Calculated properties

chalcopyrite CuGaS2 (space group I-42d) was studied in r²SCAN, where its aggregate shear modulus equals 39.4 GPa, its effective isotropic Young modulus Y equals 103 GPa, its orientation-averaged Poisson's ratio equals 0.301, its second-order elastic constant C11 equals 117 GPa, its second-order elastic constant C12 equals 68.5 GPa and its second-order elastic constant C13 equals 70.2 GPa.